Computed values

At the r²SCAN with a full core hole level, an O atom (neighbours Ga at 1.93 Å (which has 5 O), Ga at 1.94 Å (5 O), Zn at 2.04 Å (5 O), In at 2.16 Å (5 O)) in amorphous multicomponent oxide with In, Ga and Zn cations in a mole ratio of 1:3:2 (pristine, quenched model 7, 1 eV broadening, energies calibrated against the measured ZnO peak) (remark: not checked against measurements; a learned potential made the glass) shows an O K-edge absorption cross section at the 1st of 3 peaks of 1.32 Mb, an oxygen K-edge photoabsorption cross section at peak 2 of 3 of 0.68 Mb and an O K-edge XAS peak height (absolute cross section, 3rd of 3 peaks) of 0.70 Mb.

According to LAK with a full core hole on r²SCAN geometries, an O atom (neighbours Ga at 1.85 Å (which has 4 O), Zn at 1.95 Å (4 O), In at 2.16 Å (5 O)) in amorphous In-Ga-Zn oxide (In:Ga:Zn = 3:2:1) (defect-free, quenched sample 1, 1 eV broadening, energy scale calibrated to ZnO's measured peak) (remark: not checked against measurements; a learned potential made the glass) has an O K-edge absorption cross section at the 1st of 5 peaks of 0.77 Mb, an oxygen K-edge photoabsorption cross section at peak 2 of 5 of 0.86 Mb, an O K-edge XAS peak height (absolute cross section, 3rd of 5 peaks) of 0.70 Mb, a cross section at the 4th of 5 maxima in the O K-edge XANES of 0.59 Mb and a cross section at the 5th of 5 maxima in the O K-edge XANES of 0.41 Mb.

At the r²SCAN with a full core hole level, an O atom (of a hydroxyl; neighbours Zn at 2.04 Å (which has 4 O), Zn at 2.13 Å (4 O), Zn at 2.17 Å (5 O); H at 0.975 Å; 0.97 Å from the defect) at interstitial H (charge +1; as a hydroxyl; nearest metals Zn at 2.4 Å, Zn at 2.4 Å, Zn at 2.5 Å, Zn at 2.8 Å and Zn at 2.8 Å) in indium zinc oxide (amorphous, 1 In per 5 Zn) (1 eV smearing, energy calibration from the experimental ZnO peak position) (remark: not checked against measurements; a learned potential made the glass) shows an O K-edge absorption cross section at the 1st of 3 peaks of 1.51 Mb, an oxygen K-edge photoabsorption cross section at peak 2 of 3 of 0.95 Mb and an O K-edge XAS peak height (absolute cross section, 3rd of 3 peaks) of 0.52 Mb.

According to r²SCAN with a full core hole, an O atom (neighbours Ga at 1.90 Å (which has 4 O), Ga at 1.97 Å (4 O), Zn at 2.09 Å (4 O), In at 2.36 Å (5 O)) in low-density a-InGaZnO4 model with ρ = 5.53 g·cm⁻³ (pristine, quenched model 8, 1 eV broadening, energies calibrated against the measured ZnO peak) (remark: not checked against measurements; a learned potential made the glass) has an O K-edge absorption cross section at the 1st of 3 peaks of 1.62 Mb, an oxygen K-edge photoabsorption cross section at peak 2 of 3 of 0.90 Mb and an O K-edge XAS peak height (absolute cross section, 3rd of 3 peaks) of 0.50 Mb.

According to LAK with a full core hole on r²SCAN geometries, an O atom (neighbours Zn at 1.89 Å (which has 3 O), Zn at 1.96 Å (4 O), Zn at 2.00 Å (4 O), Zn at 2.05 Å (4 O); 3.11 Å from the defect) at an O vacancy (charge 0; the missing O was bonded to 2 In and 2 Zn; nearest metals In at 1.5 Å, Zn at 1.9 Å, Zn at 2.4 Å, In at 2.5 Å and Zn at 2.9 Å) in amorphous In-Zn oxide (In:Zn = 1:2) (1 eV broadening, energy scale calibrated to ZnO's measured peak) (remark: not checked against measurements; a learned potential made the glass; includes a lasting rearrangement of the glass) has an O K-edge absorption cross section at the 1st of 4 peaks of 0.84 Mb, an oxygen K-edge photoabsorption cross section at peak 2 of 4 of 1.09 Mb, an O K-edge XAS peak height (absolute cross section, 3rd of 4 peaks) of 0.45 Mb and a cross section at the 4th of 4 maxima in the O K-edge XANES of 0.37 Mb.

According to r²SCAN with half a core hole, an O atom (neighbours Ga at 1.89 Å (which has 4 O), Ga at 1.92 Å (4 O), Ga at 1.97 Å (6 O), Zn at 2.07 Å (6 O)) in amorphous Ga-Zn oxide (Ga:Zn = 5:1) (defect-free, quenched sample 3, 1 eV broadening, energy scale calibrated to ZnO's measured peak) (remark: not checked against measurements; a learned potential made the glass) has an O K-edge absorption cross section at the 1st of 3 peaks of 1.35 Mb, an oxygen K-edge photoabsorption cross section at peak 2 of 3 of 1.16 Mb and an O K-edge XAS peak height (absolute cross section, 3rd of 3 peaks) of 0.73 Mb.

At the LAK with a full core hole on r²SCAN geometries level, an O atom (neighbours In at 2.15 Å (which has 5 O), In at 2.19 Å (5 O), In at 2.23 Å (5 O), In at 2.62 Å (5 O); 1.94 Å from the defect) at an O vacancy (charge 0; the missing O was bonded to 4 In; nearest metals In at 2.0 Å, In at 2.1 Å, In at 2.3 Å, In at 2.4 Å and In at 3.5 Å) in indium zinc oxide (amorphous, 5 In per 1 Zn) (1 eV smearing, energy calibration from the experimental ZnO peak position) (remark: not checked against measurements; a learned potential made the glass; it may ionize in a larger cell) shows an O K-edge absorption cross section at the 1st of 2 peaks of 1.14 Mb and an oxygen K-edge photoabsorption cross section at peak 2 of 2 of 0.53 Mb.

According to LAK with a full core hole on r²SCAN geometries, the mean spectrum of 8 random O atoms in gallium zinc oxide (amorphous, 1 Ga per 5 Zn) (pristine, quenched model 6, 1 eV broadening, energies calibrated against the measured ZnO peak) (remark: not checked against measurements; a learned potential made the glass) has an O K-edge peak absorption cross section (single peak) of 1.04 Mb.

At the LAK with a full core hole on r²SCAN geometries level, an O atom (neighbours Ga at 1.84 Å (which has 4 O), Zn at 1.92 Å (4 O), Zn at 1.92 Å (4 O)) in amorphous Ga-Zn oxide (Ga:Zn = 1:2) (defect-free, quenched sample 6, 1 eV broadening, energy scale calibrated to ZnO's measured peak) (remark: not checked against measurements; a learned potential made the glass) shows an O K-edge absorption cross section at the 1st of 2 peaks of 0.86 Mb and an oxygen K-edge photoabsorption cross section at peak 2 of 2 of 0.86 Mb.

According to r²SCAN with half a core hole, an O atom (neighbours Zn at 1.87 Å (which has 3 O), Zn at 1.96 Å (4 O), Zn at 1.97 Å (5 O), In at 2.26 Å (5 O); 2.96 Å from the defect) at an O vacancy (charge +2; the missing O was bonded to 1 Ga and 2 Zn; nearest metals Zn at 2.4 Å, Zn at 2.5 Å, Ga at 3.0 Å, Zn at 3.1 Å and Ga at 3.3 Å) in amorphous multicomponent oxide with In, Ga and Zn cations in a mole ratio of 1:1:2 (1 eV smearing, energy calibration from the experimental ZnO peak position) (remark: not checked against measurements; a learned potential made the glass) has an O K-edge absorption cross section at the 1st of 4 peaks of 1.04 Mb, an oxygen K-edge photoabsorption cross section at peak 2 of 4 of 0.60 Mb, an O K-edge XAS peak height (absolute cross section, 3rd of 4 peaks) of 0.72 Mb and a cross section at the 4th of 4 maxima in the O K-edge XANES of 0.52 Mb.

According to r²SCAN with a full core hole, an O atom (neighbours Ga at 1.82 Å (which has 4 O), Ga at 1.88 Å (4 O), In at 2.15 Å (5 O)) in amorphous multicomponent oxide with In, Ga and Zn cations in a mole ratio of 1:2:1 (pristine, quenched model 7, 1 eV broadening, energies calibrated against the measured ZnO peak) (remark: not checked against measurements; a learned potential made the glass) has an O K-edge absorption cross section at the 1st of 4 peaks of 1.08 Mb, an oxygen K-edge photoabsorption cross section at peak 2 of 4 of 0.91 Mb, an O K-edge XAS peak height (absolute cross section, 3rd of 4 peaks) of 0.76 Mb and a cross section at the 4th of 4 maxima in the O K-edge XANES of 0.40 Mb.

At the r²SCAN with a full core hole level, an O atom (neighbours Ga at 1.86 Å (which has 4 O), In at 2.09 Å (4 O), In at 2.10 Å (6 O)) in amorphous multicomponent oxide with In, Ga and Zn cations in a mole ratio of 2:1:2 (pristine, quenched model 7, 1 eV broadening, energies calibrated against the measured ZnO peak) (remark: not checked against measurements; a learned potential made the glass) shows an O K-edge absorption cross section at the 1st of 4 peaks of 1.10 Mb, an oxygen K-edge photoabsorption cross section at peak 2 of 4 of 0.86 Mb, an O K-edge XAS peak height (absolute cross section, 3rd of 4 peaks) of 0.71 Mb and a cross section at the 4th of 4 maxima in the O K-edge XANES of 0.57 Mb.

According to r²SCAN with half a core hole, an O atom (neighbours Ga at 1.86 Å (which has 4 O), Zn at 1.98 Å (4 O), Zn at 2.06 Å (4 O), In at 2.25 Å (6 O)) in amorphous multicomponent oxide with In, Ga and Zn cations in a mole ratio of 2:1:3 (pristine, quenched model 6, 1 eV broadening, energies calibrated against the measured ZnO peak) (remark: not checked against measurements; a learned potential made the glass) has an O K-edge absorption cross section at the 1st of 2 peaks of 1.18 Mb and an oxygen K-edge photoabsorption cross section at peak 2 of 2 of 1.14 Mb.

At the LAK with a full core hole on r²SCAN geometries level, an O atom (of a hydroxyl; neighbours Ga at 1.84 Å (which has 4 O), Zn at 1.89 Å (4 O); H at 0.987 Å; 0.99 Å from the defect) at interstitial H (charge +1; as a hydroxyl; nearest metals Zn at 2.4 Å, Ga at 2.5 Å, Ga at 2.8 Å, Ga at 2.8 Å and Ga at 2.9 Å) in amorphous Ga-Zn oxide (Ga:Zn = 2:1) (1 eV broadening, energy scale calibrated to ZnO's measured peak) (remark: not checked against measurements; a learned potential made the glass; includes a lasting rearrangement of the glass) shows an O K-edge absorption cross section at the 1st of 2 peaks of 1.21 Mb and an oxygen K-edge photoabsorption cross section at peak 2 of 2 of 1.33 Mb.

According to LAK with a full core hole on r²SCAN geometries, an O atom (neighbours Ga at 1.86 Å (which has 4 O), Ga at 1.86 Å (5 O), Zn at 2.21 Å (4 O), Zn at 2.27 Å (5 O); 2.61 Å from the defect) at an O vacancy (charge +2; the missing O was bonded to 2 Ga and 1 Zn; nearest metals Zn at 1.5 Å, Ga at 2.1 Å, Ga at 2.9 Å, Zn at 3.1 Å and Ga at 3.3 Å) in gallium zinc oxide (amorphous, 1 Ga per 1 Zn) (1 eV smearing, energy calibration from the experimental ZnO peak position) (remark: not checked against measurements; a learned potential made the glass; includes a lasting rearrangement of the glass) has an O K-edge absorption cross section at the 1st of 4 peaks of 1.20 Mb, an oxygen K-edge photoabsorption cross section at peak 2 of 4 of 0.57 Mb, an O K-edge XAS peak height (absolute cross section, 3rd of 4 peaks) of 0.76 Mb and a cross section at the 4th of 4 maxima in the O K-edge XANES of 0.38 Mb.

At the LAK with a full core hole on r²SCAN geometries level, an O atom (neighbours In at 2.06 Å (which has 6 O), In at 2.08 Å (5 O), In at 2.14 Å (6 O); 3.62 Å from the defect) at an O vacancy (charge 0; the missing O was bonded to 4 Zn; nearest metals Zn at 1.5 Å, Zn at 1.6 Å, Zn at 1.7 Å, Zn at 2.9 Å and Zn at 3.2 Å) in amorphous multicomponent oxide with In, Ga and Zn cations in a mole ratio of 5:1:6 (1 eV smearing, energy calibration from the experimental ZnO peak position) (remark: not checked against measurements; a learned potential made the glass) shows an O K-edge absorption cross section at the 1st of 2 peaks of 1.04 Mb and an oxygen K-edge photoabsorption cross section at peak 2 of 2 of 0.69 Mb.

At the r²SCAN with half a core hole level, an O atom (neighbours Ga at 1.78 Å (which has 4 O), In at 1.97 Å (4 O); 2.92 Å from the defect) at an O vacancy (charge 0; the missing O was bonded to 2 In and 1 Ga; nearest metals In at 1.8 Å, Ga at 1.8 Å, In at 2.5 Å, Ga at 3.6 Å and Ga at 3.6 Å) in amorphous In-Ga oxide (In:Ga = 1:2) (1 eV broadening, energy scale calibrated to ZnO's measured peak) (remark: not checked against measurements; a learned potential made the glass) shows an O K-edge absorption cross section at the 1st of 4 peaks of 0.62 Mb, an oxygen K-edge photoabsorption cross section at peak 2 of 4 of 0.91 Mb, an O K-edge XAS peak height (absolute cross section, 3rd of 4 peaks) of 0.80 Mb and a cross section at the 4th of 4 maxima in the O K-edge XANES of 0.59 Mb.

According to r²SCAN with half a core hole, an O atom (neighbours Zn at 1.89 Å (which has 4 O), Zn at 1.89 Å (4 O), In at 2.06 Å (5 O)) in amorphous multicomponent oxide with In, Ga and Zn cations in a mole ratio of 2:1:1 (pristine, quenched model 7, 1 eV broadening, energies calibrated against the measured ZnO peak) (remark: not checked against measurements; a learned potential made the glass) has an O K-edge absorption cross section at the 1st of 2 peaks of 1.05 Mb and an oxygen K-edge photoabsorption cross section at peak 2 of 2 of 0.71 Mb.

According to r²SCAN with half a core hole, an O atom (neighbours Ga at 1.87 Å (which has 4 O), In at 2.13 Å (6 O), In at 2.16 Å (5 O)) in amorphous multicomponent oxide with In, Ga and Zn cations in a mole ratio of 4:2:3 (pristine, quenched model 6, 1 eV broadening, energies calibrated against the measured ZnO peak) (remark: not checked against measurements; a learned potential made the glass) has an O K-edge absorption cross section at the 1st of 6 peaks of 0.90 Mb, an oxygen K-edge photoabsorption cross section at peak 2 of 6 of 0.86 Mb, an O K-edge XAS peak height (absolute cross section, 3rd of 6 peaks) of 0.89 Mb, a cross section at the 4th of 6 maxima in the O K-edge XANES of 0.77 Mb, a cross section at the 5th of 6 maxima in the O K-edge XANES of 0.51 Mb and a cross section at the 6th of 6 maxima in the O K-edge XANES of 0.54 Mb.

According to r²SCAN with half a core hole, an O atom (neighbours In at 2.05 Å (which has 5 O), In at 2.07 Å (6 O), In at 2.12 Å (5 O)) in amorphous In-Ga-Zn oxide (In:Ga:Zn = 10:1:1) (defect-free, quenched sample 5, 1 eV broadening, energy scale calibrated to ZnO's measured peak) (remark: not checked against measurements; a learned potential made the glass) has an O K-edge absorption cross section at the 1st of 2 peaks of 1.12 Mb and an oxygen K-edge photoabsorption cross section at peak 2 of 2 of 0.76 Mb.

At the r²SCAN with a full core hole level, an O atom (neighbours Ga at 1.85 Å (which has 4 O), Ga at 1.88 Å (4 O), Ga at 1.92 Å (5 O)) in amorphous Ga2O3 (defect-free, quenched sample 8, 1 eV broadening, energy scale calibrated to ZnO's measured peak) (remark: not checked against measurements; a learned potential made the glass) shows an O K-edge absorption cross section at the 1st of 4 peaks of 1.09 Mb, an oxygen K-edge photoabsorption cross section at peak 2 of 4 of 1.10 Mb, an O K-edge XAS peak height (absolute cross section, 3rd of 4 peaks) of 1.09 Mb and a cross section at the 4th of 4 maxima in the O K-edge XANES of 0.32 Mb.

At the LAK with a full core hole on r²SCAN geometries level, an O atom (neighbours Ga at 1.80 Å (which has 6 O), Ga at 1.82 Å (4 O)) in indium gallium oxide (amorphous, 1 In per 5 Ga) (pristine, quenched model 5, 1 eV broadening, energies calibrated against the measured ZnO peak) (remark: not checked against measurements; a learned potential made the glass) shows an O K-edge absorption cross section at the 1st of 2 peaks of 0.96 Mb and an oxygen K-edge photoabsorption cross section at peak 2 of 2 of 0.90 Mb.

At the r²SCAN with half a core hole level, an O atom (neighbours Ga at 1.85 Å (which has 5 O), Ga at 2.05 Å (5 O), In at 2.18 Å (6 O), In at 2.29 Å (7 O)) in indium gallium oxide (amorphous, 2 In per 1 Ga) (pristine, quenched model 4, 1 eV broadening, energies calibrated against the measured ZnO peak) (remark: not checked against measurements; a learned potential made the glass) shows an O K-edge absorption cross section at the 1st of 3 peaks of 0.84 Mb, an oxygen K-edge photoabsorption cross section at peak 2 of 3 of 1.18 Mb and an O K-edge XAS peak height (absolute cross section, 3rd of 3 peaks) of 1.15 Mb.

According to LAK with a full core hole on r²SCAN geometries, an O atom (neighbours Ga at 1.91 Å (which has 4 O), In at 2.21 Å (6 O), In at 2.21 Å (5 O), In at 2.25 Å (5 O)) in indium gallium oxide (amorphous, 3 In per 1 Ga) (pristine, quenched model 8, 1 eV broadening, energies calibrated against the measured ZnO peak) (remark: not checked against measurements; a learned potential made the glass) has an O K-edge absorption cross section at the 1st of 2 peaks of 0.96 Mb and an oxygen K-edge photoabsorption cross section at peak 2 of 2 of 0.73 Mb.

At the r²SCAN with a full core hole level, an O atom (neighbours Zn at 2.03 Å (which has 4 O), Zn at 2.10 Å (5 O), In at 2.10 Å (5 O), In at 2.10 Å (6 O)) in indium zinc oxide (amorphous, 2 In per 1 Zn) (pristine, quenched model 1, 1 eV broadening, energies calibrated against the measured ZnO peak) (remark: not checked against measurements; a learned potential made the glass) shows an O K-edge absorption cross section at the 1st of 4 peaks of 0.79 Mb, an oxygen K-edge photoabsorption cross section at peak 2 of 4 of 0.89 Mb, an O K-edge XAS peak height (absolute cross section, 3rd of 4 peaks) of 0.63 Mb and a cross section at the 4th of 4 maxima in the O K-edge XANES of 0.42 Mb.

At the LAK with a full core hole on r²SCAN geometries level, an O atom (neighbours In at 2.11 Å (which has 5 O), In at 2.15 Å (5 O), In at 2.19 Å (6 O)) in amorphous In2O3 (defect-free, quenched sample 7, 1 eV broadening, energy scale calibrated to ZnO's measured peak) (remark: not checked against measurements; a learned potential made the glass) shows an O K-edge absorption cross section at the 1st of 2 peaks of 1.01 Mb and an oxygen K-edge photoabsorption cross section at peak 2 of 2 of 0.72 Mb.